DFT results

a-InGaZnO (In:Ga:Zn = 1:4:1), O atom (bonded to 3 Ga at 1.81 to 2.12 Å), quenched structure 4, no defects by LAK on r²SCAN geometries (remark: such values missed their lab check; a learned potential made the glass) → quadrupole coupling C_Q of ¹⁷O 2.89 MHz
tetragonal P42/nmc Hf0.5Zr0.5O2 co-doped with Y on 6.25% of cation sites and Cl on 3.12% of anion sites, zero external stress, random alloy modelled by one Hf15Zr15Y2O62Cl2 SQS by r²SCAN+rVV10 (remark: the tetragonal cell is distorted, and is tetragonal only on average) → effective coordination number of Y 7.2, mean bond length of Y 2.311 Å, effective coordination number of Hf 6.3, mean bond length of Hf 2.130 Å, effective coordination number of Zr 6.2, mean bond length of Zr 2.136 Å
cyclo[CH2CH2CH2CH2CH2] adsorbed on Al-terminated D0₂₃-ZrAl3(110) by detailed balance with unit sticking on optB88-vdW//rev-vdW-DF2 (remark: the same calculation in rev-vdW-DF2 missed its lab check on binding energies) → log10 of the desorption rate constant in s⁻¹ (200 °C) 10.9, log10 of the desorption rate constant in s⁻¹ (300 °C) 11.6, log10 of the desorption rate constant in s⁻¹ (400 °C) 12.1
Si-terminated bare CoSi2(111) surface (outermost trilayer Si-Co-Si), O atom (bonded to W, and to Si of the surface) of intact adsorbed WOCl4, surface concentration Γ = 0.91 nm⁻² by RPBE ΔSCF on r²SCAN+rVV10 geometries (remark: its lab check passed, but had no case like this; partly dissociated, with a bond stretched by over 18%; at best metastable, as a reacted form is lower) → core-level O 1s binding energy (from the Fermi level, calibrated to one measured line) 530.85 eV
adsorbed RuO4 on rutile TiO2(110) after chlorination to 2.6 terminal plus 2.6 bridging Cl per nm², molecular adsorption, coverage 0.87 nm⁻² by HSE06-D3//r²SCAN+rVV10 (remark: not checked against measurements; depends on the slab's thickness) → adsorption energy (negative if bound) -1.15 eV
reaction Ti(CH3)2Cp2(g) + 12 H2(g) + 2 SiH4(g) → TiSi2(s) + 12 CH4(g) by ωB97M-V with measured sublimation enthalpies and rev-vdW-DF2's formation energy of the solid (remark: this method missed its lab check) → reaction enthalpy at 298 K -12.86 eV
ordered Hf0.5Zr0.5O2 (Pc), complex of carbon incorporated on the oxygen sublattice and scandium incorporated on the hafnium sublattice, polar orthorhombic phase, Hf and Zr in alternate (001) planes, charge +2, spin 1/2, on the O site with 1 Hf and 2 Zr at a mean 2.11 Å, about C1 symmetry, nucleus: O with 1 C at 1.41 Å, 2 Zr at 2.19 to 2.35 Å and 1 Hf at 2.25 Å, 1.41 Å from the atom with the most spin by DD-PBE0 on HSE06 geometries → isotropic ¹⁷O hyperfine coupling a -6.55 MHz, axial ¹⁷O hyperfine coupling b (A∥ = a + 2b) -11.1 MHz, quadrupole coupling eQVzz/h of ¹⁷O -6.43 MHz, net spin on the atom (in its Voronoi cell) 0.065 electrons
H-terminated 4H-SiC(0001) (one H per top Si) with 3.1 H per nm² replaced by Cl, A = 0.98 nm² per surface cell by r²SCAN+rVV10 (remark: on the hexagonally stacked one of this polytype's two terraces; this method missed its lab check on level shifts) → shift of the vacuum level from the unmodified surface (against the potential deep in the slab) 0.41 eV
a bilayer of MoSSe (S-Mo-Se from the bottom) on MoSSe (Se-Mo-S from the bottom) sliding from AbA BcB to AbA CaC stacking, under a vertical pressure of 8 GPa, sites lettered from the bottom, anions in capitals by r²SCAN+rVV10 (remark: not checked against measurements) → energy of a shear domain wall (Frenkel-Kontorova model) 1.742 eV/nm, energy of a tensile domain wall (Frenkel-Kontorova model) 2.822 eV/nm, width of a tensile domain wall (Frenkel-Kontorova model) 3.37 nm
GaAs (gallium monoarsenide) (F-43m), P_Ga at the As core of the 30° Shockley partial dislocation, Burgers vector 1/6⟨112⟩, line along ⟨110⟩, glide plane (111), core structure: glide set, with its core atoms paired along the line, one defect per 16.0 Å of line by DFT (r2SCAN) (remark: not checked against measurements) → transition level above the bulk valence band (0/-2, at the core) 0.59 eV, transition level above the bulk valence band (+2/+1, in the bulk) 0.45 eV, transition level above the bulk valence band (+1/0, in the bulk) 0.73 eV
hydroxylated wurtzite ZnO(0001), with 5.6 bridging OH per nm², surface Zn atom (bonded to 4 O, and to O of the adsorbate; 1.1 Å below the adsorbate-free surface's top heavy atom) beside the adsorbed product of the step OH* + H2O2 → OOH* + H2O, coverage 0.92 per nm² by r²SCAN+rVV10 (remark: the slab has an unscreened polarization field; the product may have lower forms) → shortest bond length Zn-O 1.99 Å, longest bond length Zn-O 2.17 Å, bond length Zn-O (to the adsorbate) 2.18 Å
amorphous gallium zinc oxide with an atomic Ga:Zn ratio of 1:5, Zn atom (bonded to 3 O; to 4 O without the defect; 1.61 Å from the defect) at an O vacancy with one H 2.5 Å away (charge -1; as H on metal; the missing O was bonded to 1 Ga and 3 Zn; the metals nearest to the vacant site are Ga at 1.6 Å, Zn at 1.6 Å, Zn at 1.7 Å, Zn at 2.5 Å and Ga at 3.2 Å) by DFT (r2SCAN) (remark: not checked against measurements; a learned potential made the glass; metals trap two of the electrons, and in HSE06 such forms are almost never as stable as charge +1; without the cell's charged background, about 0.2 eV higher per unit of positive charge; with the core hole its sign may differ) → initial-state Zn 1s binding-energy shift (relative to its element's mean in the defect-free film) 0.74 eV, initial-state Zn 1s binding-energy shift (relative to the same atom without the defect) 0.34 eV
S_O near the a-HfO2/monolayer WS2 interface, distance to interface 1 = 6.0 Å, in a-HfO2, Hf coordination number 3 by HISS (remark: one site in one model; the same calculation in HSE06 missed its lab check) → effective correlation energy U (charge +1) -1.25 eV
scission of surface-bound CC(O)CHCO into surface-bound OCCHCO and a carbon adatom on Rh(100) by RPBE//rev-vdW-DF2 (remark: not checked against measurements) → reaction energy (each species adsorbed separately) -0.46 eV
amorphous In-Ga oxide (In:Ga = 1:5), O atom (bonded to 3 Ga at 1.87 to 2.00 Å), defect-free, quenched sample 7 by LAK on r²SCAN geometries (remark: such values missed their lab check; a learned potential made the glass) → quadrupole coupling C_Q of ¹⁷O 3.12 MHz
rhombohedral perovskite lanthanum aluminium oxide, complex of nitrogen incorporated on the oxygen sublattice and a vacant oxygen site, ground-state configuration in each charge state by DD-r²SCAN (remark: rough, as the host's stress is far from linear; not checked against measurements) → pressure coefficient of the transition level's height above the valence band (0/-1) 1 meV/GPa, pressure coefficient of the transition level's depth below the conduction band (0/-1) -9 meV/GPa